At the r2SCAN+rVV10//rev-vdW-DF2 level, the reaction Mo(N(CH3)2)* → Mo* + N(CH3)2* on Mo(321) (remark: this method puts whole depositions too far uphill) shows a ΔrE for separately adsorbed species of -0.36 eV.

According to r2SCAN+rVV10, the reaction Si-C + H2O → Si-OH + H-C of one molecule with one Si-C bond in amorphous hydrogenated silicon carbonitride (a-SiCN:H) containing 39 at.% hydrogen (Si36N22C28H54 model) (at one 1.92 Å bond picked for a low transition state, with the attacked Si bonded to 2 N and 2 C, and the leaving C to 1 H and 3 Si at angles of 93°, 102° and 146° to the bond, at the transition state) (remark: the glass is a bond-switching model) has an imaginary frequency ν‡ with the rest of the glass network frozen of 748 cm⁻¹, a Si(attacked)–C(leaving) distance of 2.23 Å, a Si–O distance (attacked atom to the molecule's O) of 1.94 Å, an O(molecule)–H(transferred) distance of 1.10 Å and a distance of the transferred hydrogen atom from the leaving carbon atom of 1.50 Å.

At the r2SCAN on r2SCAN+rVV10 geometries level, an O atom (in C6H20HfN3O3Zr; bonded to H and Zr; accepting an H bond from O) of the adsorbed product of the step Zr-O-H* + Hf(NMe2)4 → Zr-O-Hf(NMe2)3* + HNMe2 (earlier: ZrCl4 binds at O-H and loses Cl as HCl, then H2O replaces the grafted group's Cl with OH, releasing HCl (three times)) on α-cristobalite SiO2(101) with 4.9 Q³ silanols/nm² (coverage 0.61 per nm²) (remark: the product may have lower forms) shows an O Bader charge (ground state) of -1.31 e, a Bader atomic charge q(O) in the core-hole final state, hole charge counted of -0.78 e and a Bader electron gain ΔN of the adsorbate in response to core ionization (overestimates the transferred charge) of 0.15.

At the DD-PBE0 on HSE06 geometries level, the point defect Al_i in AlN (charge 0, spin 1/2, about Cs symmetry) shows a combined contribution of all aluminum atoms to the net spin magnetisation of 0.65 electrons and a combined contribution of all nitrogen atoms to the net spin magnetisation of 0.35 electrons.

At the BEEF-vdW on rev-vdW-DF2 geometries level, an ordered monolayer of the phosphonic acid C12H27O3P (R-PO(OH)2 → RPO3H* + H*, R = dodecyl, H* on a surface anion) on bare wurtzite ZnO(10-10) (3.98 molecules per nm², 2 per cell) (remark: not checked against measurements; a proton has passed between the heads, so the equation gives their average form) shows a per-molecule reaction energy ΔEr (from the uncoated surface and gaseous reactant, ΔEr < 0 favorable) of -3.27 eV.

According to ωB97M-V/SMD//B3LYP-D4 with no outer waters, [Hf(HO2)(OH)3(H2O)2] dissolved in water (distorted pentagonal bipyramidal, singlet, ligand bound by 1 O and 1 OH, protonated at coordinated O; ligand, in any protonation state: peroxide) has a Wiberg index of the hafnium–oxygen bond to the ligand of 0.57, a Wiberg bond order from Hf to the ligand's OH of 0.28, a lowest Hf–OH WBI of 0.70, a greatest Wiberg bond index from Hf to a hydroxido ligand of 0.78, a WBI_min(Hf–OH2) of 0.28 and a highest WBI among the Hf–H2O bonds of 0.30.

According to unimolecular rate theory on ωB97M-V//PBE0-D3(BJ), gaseous SiBrCl3 (10 Pa in 100 Pa of N2) (remark: this method missed its lab check on main-group rates) has a decadic logarithm of the maximum total rate coefficient for single-step unimolecular decomposition in s⁻¹ at 100 °C of -36.1, a decadic logarithm of the maximum total rate coefficient for single-step unimolecular decomposition in s⁻¹ at 200 °C of -25.2, a decadic logarithm of the maximum total rate coefficient for single-step unimolecular decomposition in s⁻¹ at 300 °C of -18.3 and a decadic logarithm of the maximum total rate coefficient for single-step unimolecular decomposition in s⁻¹ at 400 °C of -13.5.

At the PBE0-D3(BJ)//ωB97X-D3(BJ) level, the gas-phase ion-pair formation e⁻ + BMe2(OAc) → BMe2⁺ + OAc⁻ + e⁻ (remark: not checked against measurements) shows a thermodynamic threshold (T = 0 K) of 8.54 eV.

According to PBEsol ΔSCF on r2SCAN+rVV10 geometries, a surface Hf atom (bonded to 6 O; 2.1 Å below the surface's top heavy atom; one of 3 alike) of hydroxyl-covered m-HfO2(-111) with terminal OH at 2.3/nm², bridging OH at 2.3/nm² and H2O at 2.3/nm² (remark: its lab check passed, but had no case like this; its calibration, in a metal, may not carry over; less sure for a transition metal in a compound) has a Hf 4f7/2 binding energy (referenced to the vacuum level, calibrated to one measured line) of 20.78 eV.

According to HSE06 on r2SCAN+rVV10 geometries, a freestanding ZrO2 membrane with (100) faces and 2 cation layers, derived from the polar oIII polymorph (Pca2_1) (polar axis c, with 2 × (O replaced by 2 F) on each face per 26 Å² cell) (remark: not checked against measurements; the k-mesh can miss a band edge) has an EA (bulk band edge, mean of both faces) of 5.00 eV.

At the DFT-r2SCAN level, an In atom (bonded to 5 O; 3.71 Å from the defect) at an O vacancy (charge +2; the missing O was bonded to 4 In; nearest metals In at 2.2 Å, In at 2.2 Å, In at 2.7 Å, In at 3.4 Å and In at 3.7 Å) in amorphous In-Ga-Zn oxide (In:Ga:Zn = 4:1:1) (remark: not checked against measurements; a learned potential made the glass; includes a lasting rearrangement of the glass; without the cell's charged background, about 0.2 eV higher per unit of positive charge; with the core hole its sign may differ) shows an initial-state In 1s core-level shift (CLS) from the mean In binding energy in the defect-free film of 0.31 eV and an initial-state indium 1s core-electron binding energy minus that of the same atom without the defect of -0.22 eV.

According to HSE06 (partly with r2SCAN force constants) + T-matrix and Boltzmann transport, Hf on Ge's site in rutile GeO2 (P42/mnm) (neutral, 1e20 defects/cm³) (remark: the same calculation in r2SCAN missed its lab check) has a lattice thermal conductivity perpendicular to the c axis at 300 K of 31.0 W/m-K and a phonon thermal conductivity parallel to the c-axis at T = 300 K of 50.5 W/m-K.

At the ωB97M-V/SMD//B3LYP-D4 level, the first intermediate in the aqueous cleavage of the Si-O bond of Si(OH)2F-OSiH3 (a cluster model of SiO2) by water (helped by acetic acid) (3 further explicit waters, etchant at 1 mol/L, associative path; at this point: adduct) shows a Wiberg bond index (WBI) for the Si-O bond to the departing group of 0.69, an IAO net charge q(Si) of the central atom of 1.93 e and a partial charge on the leaving oxygen from intrinsic atomic orbital analysis of -1.02 e.

According to ωB97M-V//ωB97X-D3(BJ), gaseous PtHMe3⁻ (anion of: hydridotrimethylplatinum) has a spin multiplicity of the lowest electronic state of 2.

At the PBEsol on HSE06 geometries level, a F_i-O_i pair in Si (charge 0, spin 1/2, about Cs symmetry, nucleus: Si with 4 Si at 2.34 to 2.36 Å, 5.39 Å from the atom with the most spin, mean of 2 alike) (remark: this charge is never the stable one; the isotropic part lacks core polarization) shows a ²⁹Si isotropic hyperfine coupling constant of -49.1 MHz and a ²⁹Si anisotropic hyperfine parameter b (with A∥ = a + 2b) of -2.55 MHz.

According to PBE0-D3(BJ) on r2SCAN+rVV10 geometries, the reaction Al-O + H2O → Al-OH + H-O of one molecule with one Al-O bond in vitreous Al3O3N (at one 1.85 Å bond picked for a low transition state, with the attacked Al bonded to 4 O and 1 N, and the leaving O to 3 Al at angles of 132° and 139° to the bond) (remark: the same calculation in r2SCAN+rVV10 missed its lab check on reaction energies; a learned potential made the glass; other bonds change too; the search is unsure in glasses with a metal) has a ΔEr with respect to the isolated gas molecule and the empty glass host (exothermic if < 0) of -0.59 eV.